Calculated properties

When a surface Hf atom (bonded to 6 O; 2.1 Å below the surface's top heavy atom) of bare non-crystalline HfO2 is calculated with r2SCAN on r2SCAN+rVV10 geometries (remark: one small patch, and a learned potential made the glass), the ground-state Bader charge of Hf is 2.58 e and the Bader charge of Hf with the core hole (hole charge included) is 2.69 e.
When a defect pair of a Hf vacancy and a H interstitial in ordered Hf0.5Zr0.5O2 (Pc) (polar orthorhombic phase, Hf and Zr in alternate (001) planes, charge -1) is calculated with DFT (r2SCAN), the Q_Hf (Bader, single atom at r = 3.7 Å from the defect centre) is 2.65 e, the Q_O (Bader, single atom at r = 3.7 Å from the defect centre) is -1.34 e, the Q_O (Bader, single atom at r = 3.8 Å from the defect centre) is -1.34 e, the Q_Hf (Bader, single atom at r = 3.8 Å from the defect centre) is 2.61 e and the Q_Zr (Bader, single atom at r = 4.0 Å from the defect centre) is 2.68 e.
When a Hf atom (in C6H20HfN3O3Sn; bonded to 3 O and N, and to 2 O of the surface) of the adsorbed product of the step Hf-O-H* + Sn(NMe2)4 → Hf-O-Sn(NMe2)3* + HNMe2 (earlier: HfCl4 binds at O-H and loses Cl as HCl, then H2O replaces the grafted group's Cl with OH, releasing HCl (three times)) on α-cristobalite SiO2(101) with 4.9 single silanols per nm² (coverage 0.61 per nm²) is calculated with r2SCAN on r2SCAN+rVV10 geometries (remark: the product may have lower forms), the ground-state Bader charge of Hf is 2.63 e, the Bader charge of Hf with the core hole (hole charge included) is 2.79 e and the adsorbate's uptake of Bader electrons in response to core ionisation (overstates the charge transfer) is 0.28.
When one Hf atom on free-standing monolayer InSe with one Se vacancy in the upper face (where it lands from below) is calculated with r2SCAN+rVV10 (remark: the atom pulls one of the sheet's from its place), the Bader charge of Hf is 1.63 e, the Hirshfeld atomic spin moment, Hf is 0.00 μB, the total magnetisation is 0 μB, the minimum Hf–Se distance is 2.41 angstrom and the minimum Hf–In distance is 2.85 angstrom.
When a Hf atom (in Cl2Hf; bonded to 2 Cl, and to 2 O of the surface) of the adsorbed product of the step O-H* + O-HfCl3* → (O)2HfCl2* + HCl (earlier: HfCl4 binds at O-H and loses Cl as HCl) on amorphous InGaZnO4 with 6.9 OH per nm² (coverage 0.86 per nm²) is calculated with r2SCAN on r2SCAN+rVV10 geometries (remark: one small patch, and a learned potential made the glass; the surface is metastable, as it has a lower form; the product may have lower forms), the ground-state Bader charge of Hf is 2.40 e, the Bader charge of Hf with the core hole (hole charge included) is 2.48 e and the adsorbate's uptake of Bader electrons in response to core ionisation (overstates the charge transfer) is 0.51.
We ran DFT (r2SCAN) on a vacancy of O in HfSiO4 (I41/amd) (charge +2) and found that its Q_Hf (Bader, single atom at r = 2.3 Å from the defect centre) is 2.70 e, its Q_O (Bader, single atom at r = 2.3 Å from the defect centre) is -1.49 e, its Q_Hf (Bader, single atom at r = 2.4 Å from the defect centre) is 2.73 e, its Q_O (Bader, single atom at r = 2.4 Å from the defect centre) is -1.52 e, its Q_Si (Bader, single atom at r = 2.5 Å from the defect centre) is 3.16 e and its average Bader charge of 4 O atoms 2.7 Å from the defect center is -1.48 e.
When a Hf atom (bonded to 4 Cl, and to N of the surface) of intact adsorbed HfCl4 on β-Si3N4 (0001) facet functionalized with NH2 at 6.0/nm² and NH at 6.0/nm² (coverage 0.67 per nm²) is calculated with r2SCAN on r2SCAN+rVV10 geometries (remark: less sure, as electrons probably drifted into a level that the hole pulls down), the Bader charge of Hf with the core hole (hole charge included) is 2.36 e and the adsorbate's uptake of Bader electrons in response to core ionisation (overstates the charge transfer) is 0.27.
We ran r2SCAN on r2SCAN+rVV10 geometries on a Hf atom (bonded to 4 F, and to 2 Cl of the surface) of intact adsorbed HfF4 on Cl–Si(100)(2×1) with one Si–Cl bond per dimer atom (coverage 0.85 per nm²) (remark: at best metastable, as a reacted form is lower; less sure, as electrons probably drifted into a level that the hole pulls down) and found that its Bader charge of Hf with the core hole (hole charge included) is 2.92 e and its adsorbate's uptake of Bader electrons in response to core ionisation (overstates the charge transfer) is 0.22.